compound  case  theory  remark  core-level C 1s binding energy (from the vacuum level of the adsorbate-free surface, calibrated to one measured line) [eV]
HfO2(-111) (monoclinic, hydroxylated, 2.3 terminal OH nm⁻² + 2.3 bridging OH nm⁻²)  C atom (in C5H12CuSi; bonded to H, C, Si and Cu) of the adsorbed product of the step O-H* + Cu(hfac)(vtms) → O-Cu(vtms)* + Hhfac (vtms = vinyltrimethylsilane), adsorbed at an areal density of 0.76/nm²  PBEsol ΔSCF on r²SCAN+rVV10 geometries  its lab check passed, but had no case like this; the product may have lower forms; less sure, as electrons probably drifted into a level that the hole pulls down  289.45